r²SCAN gives KOsOF4 (C2/m) a C11 of 39.7 GPa, a C12 of 3.2 GPa, a C13 of 11.1 GPa, a C22 of 358 GPa, a C23 of 23.6 GPa and a C33 of 55.0 GPa. r²SCAN predicts that Sr4N2BrCl (P2/m) has an electric field gradient Vzz at Br of 5.01 ×10²¹ V/m², an asymmetry parameter η of the Br EFG tensor of 0.13, a size of the Br NMR quadrupolar coupling CQ of 37.4 MHz, a highest-frequency Br NQR line of 18.7 MHz, an electric field gradient Vzz at Cl of 2.63 ×10²¹ V/m² and an asymmetry parameter η of the Cl EFG tensor of 0.11. r2SCAN+U predicts that Li4CuWO6 (lithium copper tungsten oxide) (C2) has a theoretical minimum vertical gap between the valence and conduction bands of 1.95 eV and a theoretical Eg^SOC of 1.79 eV. r²SCAN predicts that the La-Fe-Ga compound LaFe4Ga8 (I4/mmm) has an average volume per atom of 15 A^3/atom. r²SCAN gives La2PdGe3 (lanthanum palladium germanide) (Fmmm) a formation enthalpy of -1.0 eV atom⁻¹. r²SCAN predicts that LaMgSi (lanthanum magnesium silicide) (I4/mmm) has a reflectance dip wavelength of 720 nm and a reflectance at the local minimum of the reflection spectrum of 44 %. r²SCAN gives Hf4GaC2Te (P-6m2) a reflectance at a wavelength of 450 nm of 41 %, a reflectance at a wavelength of 550 nm of 45 %, a reflectance at a wavelength of 633 nm of 53 % and a reflectance at a wavelength of 650 nm of 54 %. r2SCAN+rVV10 predicts that InSnIBr4 (C2/m) has an average volume per atom of 40 A^3/atom. r2SCAN+rVV10 predicts that CsBrCl (I4/mmm) has a Bader volume averaged over Cs sites of 38.3 Å³, a Bader volume averaged over Br sites of 38.6 Å³ and a Bader volume averaged over Cl sites of 34.8 Å³. r²SCAN predicts that the Mn-Pd-Au compound MnPd4Au4 (I4/mmm) has an optical dielectric constant (real part, 633 nm) of -5.1 and an ε2 at 633 nm of 17. r²SCAN predicts that K3Ba2PuO6 (C2/m) has a formation enthalpy of -2.5 eV atom⁻¹. r2SCAN+U gives RbPuIrO6 (rubidium plutonium iridium oxide) (C2/m) an average net Bader charge per Rb atom of 0.92 e, an average net Bader charge per Pu atom of 2.63 e, an average net Bader charge per Ir atom of 2.28 e and an average net Bader charge per O atom of -0.97 e. r2SCAN+rVV10 shifted to the HSE06 gap gives PuS2Cl2 (C2/m) a principal refractive index at 589 nm (7° from b) of 1.09, a refractive index at 589 nm at 49° to the c axis of 2.41 and a refractive index n at 25° from [100] (λ = 589 nm) of 2.45. r2SCAN+rVV10 gives RbAg2VS4 (rubidium silver vanadium sulfide) (Ama2) a Rb 4p PDOS per atom integrated over occupied states of 6.0, an occupied Rb 4p band center relative to the valence band maximum of -10.88 eV, an Ag 4d PDOS per atom integrated over occupied states of 9.7, an occupied Ag 4d band center relative to the valence band maximum of -3.94 eV, a V 3d PDOS per atom integrated over occupied states of 3.8 and an occupied V 3d band center relative to the valence band maximum of -3.02 eV. r²SCAN gives Mg6In5Sb (magnesium indium antimonide) (P2/m) an electric field gradient Vzz at Sb of -7.39 ×10²¹ V/m², an asymmetry parameter η of the Sb EFG tensor of 0.82, a size of the Sb NMR quadrupolar coupling CQ of 97.1 MHz and a highest-frequency Sb NQR line of 26.4 MHz. r2SCAN+rVV10 predicts that the Ba-Ir-Au-Bi compound BaIrAuBi2 (P21/m) has a worst-axis ρ0λ of 33.8 ×10⁻¹⁶ Ω m². r²SCAN gives LiAgPd2F8 (Cmmm) a net magnetic moment μ of 0.0 Bohr magnetons per atom. r2SCAN+U gives K4CuNi3F12 (potassium copper nickel fluoride) (I4/mmm) a F 2p PDOS per atom integrated over occupied states of 5.8 and an occupied F 2p band center relative to the valence band maximum of -3.40 eV. r2SCAN shifted to the HSE06 gap gives Ba2ZnTeO6 (Fm-3m) a long-wavelength limit of the optical refractive index n∞ of 2.00, an ε∞ of 4.01, an optical constant n at 589 nm of 2.05, a direct absorption edge (α = 1 μm⁻¹) of 3.17 eV, a theoretical blueshift of the absorption onset from the bandgap of 0.55 eV and a direct absorption edge (α = 10 μm⁻¹) of 5.05 eV. HSE predicts that RbAuPo2 (P4/mbm) has a theoretical minimum vertical gap between the valence and conduction bands of 1.36 eV and a theoretical Eg^SOC of 0.00 eV. r2SCAN+rVV10 gives gallium(III) selenide (Ga2Se3) (C2/m) an effective electron mass in the b direction of 0.18 m_0, an electron effective mass in a direction tilted 2 degrees from the c axis of 0.34 m_0 and a me* at 2° from the (100) plane normal of 1.5 m_0. r²SCAN gives the Ti-Fe-Cu compound Ti4Fe3Cu (P4/mmm) a formation enthalpy of -0.2 eV atom⁻¹. r2SCAN shifted to the HSE06 gap+SOC predicts that KPbScCl6 (potassium lead scandium chloride) (P-31c) has a long-wavelength limit of the optical refractive index n∞ of 1.80, an ε∞ of 3.24, an optical constant n at 589 nm of 1.85, a Δn(λ → ∞) of 0.073, a birefringence Δn at 589 nm of 0.086 and an Abbe value of 24. r²SCAN predicts that Cr3Al2B2 (chromium aluminum boride) (Cmmm) has a shortest B–B distance of 1.75 Å, a shortest Cr–B distance of 2.18 Å, a shortest Al–B distance of 2.26 Å and a shortest Cr–Al distance of 2.62 Å.